Computed values

formula	symmetry	theory	remark	result
triclinic In2TeS5	P1	r2SCAN+rVV10 and r2SCAN	signs depend on the cell's orientation	piezoelectric stress constant (e21) -0.28 C/m²; piezoelectric stress constant (e22) 0.23 C/m²; piezoelectric stress constant (e23) -0.04 C/m²; piezoelectric stress constant (e24) -0.09 C/m²; piezoelectric stress constant (e25) 0.09 C/m²; piezoelectric stress constant (e26) -0.09 C/m²
HfZrGe2O8	I-4m2	DFT (r2SCAN)	signs depend on the cell's orientation	piezoelectric stress constant (e15) 0.04 C/m²; piezoelectric stress constant (e31) -0.01 C/m²
monoclinic HgZnTe2	Cm	r2SCAN+rVV10 and r2SCAN	signs depend on the cell's orientation	piezoelectric stress constant (e11) 0.07 C/m²; piezoelectric stress constant (e12) -0.05 C/m²; piezoelectric stress constant (e13) -0.03 C/m²; piezoelectric stress constant (e15) 0.04 C/m²; piezoelectric stress constant (e24) -0.03 C/m²; piezoelectric stress constant (e26) -0.02 C/m²
monoclinic europium calcium oxyborate	Cm	r2SCAN and HSE06	signs depend on the cell's orientation	piezoelectric stress constant (e11) 0.26 C/m²; piezoelectric stress constant (e12) 0.46 C/m²; piezoelectric stress constant (e13) -0.14 C/m²; piezoelectric stress constant (e15) 0.26 C/m²; piezoelectric stress constant (e24) 0.33 C/m²; piezoelectric stress constant (e26) 0.82 C/m²
monoclinic SrLaFeRuO6	Pc	r2SCAN+U and HSE06	signs depend on the cell's orientation	piezoelectric stress constant (e11) -0.29 C/m²; piezoelectric stress constant (e12) -0.37 C/m²; piezoelectric stress constant (e13) 0.02 C/m²; piezoelectric stress constant (e15) 0.08 C/m²; piezoelectric stress constant (e24) 0.06 C/m²; piezoelectric stress constant (e26) -0.23 C/m²
tetragonal Hf2Pt2AlBi	I-42d	DFT (r2SCAN)	signs depend on the cell's orientation	piezoelectric stress constant (e14) -0.07 C/m²; piezoelectric stress constant (e36) 0.04 C/m²
KNdGeS4	P21	r2SCAN+rVV10 and r2SCAN	signs depend on the cell's orientation	piezoelectric stress constant (e14) -0.01 C/m²; piezoelectric stress constant (e16) -0.05 C/m²; piezoelectric stress constant (e21) 0.15 C/m²; piezoelectric stress constant (e22) 0.49 C/m²; piezoelectric stress constant (e23) -0.10 C/m²; piezoelectric stress constant (e25) -0.01 C/m²
tetragonal AgScCr2O8	I-4m2	DFT (r2SCAN)	signs depend on the cell's orientation	piezoelectric stress constant (e15) 0.37 C/m²; piezoelectric stress constant (e31) -0.47 C/m²